1. wurtzite GaN [P6_3mc], F_i defect, charge 0, spin 1/2, about Cs symmetry, nucleus: Ga with 4 N at 1.88 to 1.95 Å, 1.88 Å from the atom with the most spin: HSE06 (remark: this charge is never the stable one; the isotropic part lacks core polarization) principal ⁶⁹Ga hyperfine value (smallest in size) -102 MHz, principal ⁶⁹Ga hyperfine value (middle in size) -108 MHz, principal ⁶⁹Ga hyperfine value (largest in size) -109 MHz